First-principles data

Calculations on the Na-Mg pair (Naᵢ–Mg(Si)) in alpha-quartz silica (charge 0, spin 1/2, about C1 symmetry, nucleus: Si with 4 O at 1.60 to 1.62 Å, 3.47 Å from the atom with the most spin) with r²SCAN on HSE06 geometries (remark: the isotropic part lacks core polarization) yield an A_iso(²⁹Si) of 17.6 MHz and a ²⁹Si anisotropic hyperfine parameter b (with A∥ = a + 2b) of -0.92 MHz.
With PBEsol on HSE06 geometries, we obtain for the W-Si pair (W(Hf)–Si(Hf)) in ordered Hf₀.₅Zr₀.₅O₂ (space group Pc) (polar orthorhombic phase, Hf and Zr in alternate (001) planes, charge -1, spin 3/2, about C1 symmetry, nucleus: Si with 4 O at 1.65 to 1.68 Å, part of the defect, 3.91 Å from the atom with the most spin) (remark: the isotropic part lacks core polarization) an A_iso(²⁹Si) of -0.89 MHz and a ²⁹Si anisotropic hyperfine parameter b (with A∥ = a + 2b) of -0.21 MHz.
Calculations on vanadium (V, which isn't a vacancy) on Si's site next to interstitial H in 4H-SiC (space group P63mc) (4H polytype, charge -1, spin 1/2, on the hexagonal site of Si, about Cs symmetry, nucleus: Si with 4 C at 1.87 to 1.92 Å and 1 H at 1.92 Å, 2.98 Å from the atom with the most spin, mean of 2 alike) with DD-PBE0 on HSE06 geometries (remark: a mean over unlike nuclei or directions; the isotropic part lacks core polarization) yield an A_iso(²⁹Si) of -27.3 MHz and a ²⁹Si anisotropic hyperfine parameter b (with A∥ = a + 2b) of -1.47 MHz.
With DD-PBE0 on HSE06 geometries, we obtain for Ir at an interstitial site (Irᵢ) in beta-silicon nitride (charge -2, spin 1/2, about C3h symmetry, nucleus: Si with 4 N at 1.73 to 1.75 Å, 3.09 Å from the atom with the most spin, mean of 6 alike) (remark: this charge is never the stable one; the isotropic part lacks core polarization) an A_iso(²⁹Si) of 2.10 MHz and a ²⁹Si anisotropic hyperfine parameter b (with A∥ = a + 2b) of -0.34 MHz.
Calculations on the In-Au pair (In(Si)–Au(Si)) in c-silicon (charge -1, spin 1/2, about Cs symmetry, nucleus: Si with 4 Si at 2.36 Å, 3.82 Å from the atom with the most spin, mean of 2 alike) with DD-PBE0 on HSE06 geometries (remark: the isotropic part lacks core polarization) yield an A_iso(²⁹Si) of -21.5 MHz and a ²⁹Si anisotropic hyperfine parameter b (with A∥ = a + 2b) of -3.80 MHz.
Calculations on Y on the Si site (Y(Si)) in zinc-blende Si₀.₅Ge₀.₅ (space group F4̄3m) (an ordered alloy, charge 0, spin 1/2, about Cs symmetry, nucleus: Si with 4 Ge at 2.39 to 2.40 Å, 5.5 Å from the atom with the most spin, mean of 3 alike) with PBEsol on HSE06 geometries (remark: sensitive to the k-mesh; rough, as it's sensitive to the k-mesh; the isotropic part lacks core polarization) yield an A_iso(²⁹Si) of -15.4 MHz and a ²⁹Si anisotropic hyperfine parameter b (with A∥ = a + 2b) of -2.19 MHz.
With PBEsol on HSE06 geometries, we obtain for C on Al's site next to Si on Al's site in alpha-Al2O3 (space group R-3c) (charge +1, spin 1/2, about C3 symmetry, nucleus: Si with 6 O at 1.77 to 1.87 Å, part of the defect, 3.58 Å from the atom with the most spin) (remark: the isotropic part lacks core polarization) an A_iso(²⁹Si) of -1.27 MHz and a ²⁹Si anisotropic hyperfine parameter b (with A∥ = a + 2b) of -0.25 MHz.
With r²SCAN on HSE06 geometries, we obtain for In on Hf's site next to Si on Hf's site in monoclinic HfO2 (space group P21/c) (charge 0, spin 1/2, about C1 symmetry, nucleus: Si with 5 O at 1.67 to 1.84 Å, part of the defect, 1.73 Å from the atom with the most spin) (remark: a lower, rearranged state exists; the isotropic part lacks core polarization) an A_iso(²⁹Si) of 20.9 MHz and a ²⁹Si anisotropic hyperfine parameter b (with A∥ = a + 2b) of -0.35 MHz.
With r²SCAN on HSE06 geometries, we obtain for the vacancy-P pair (V(O)–P(Si)) in hafnon (hafnium silicate) (charge 0, spin 1/2, about Cs symmetry, nucleus: Si with 4 O at 1.63 Å, 7.21 Å from the atom with the most spin) (remark: this charge is never the stable one; the isotropic part lacks core polarization) an A_iso(²⁹Si) of -11.5 MHz and a ²⁹Si anisotropic hyperfine parameter b (with A∥ = a + 2b) of -0.63 MHz.
With DD-PBE0 on HSE06 geometries, we obtain for La on Zr's site next to a vacancy of O in ZrSiO4 (space group I41/amd) (charge +2, spin 1/2, about C1 symmetry, nucleus: Si with 4 O at 1.61 to 1.65 Å, 2.89 Å from the atom with the most spin) (remark: the defect's images may have set the spin's place; the isotropic part lacks core polarization) an A_iso(²⁹Si) of 11.8 MHz and a ²⁹Si anisotropic hyperfine parameter b (with A∥ = a + 2b) of -0.53 MHz.